DFT results

Ta₅Ru in P4/mmm, (110) surface, 11.3 Å thick; r²SCAN; average nearest-neighbor distance 2.732 angstrom; slab thickness between the outermost nuclei 9.134 angstrom; closest atom–atom distance 2.566 angstrom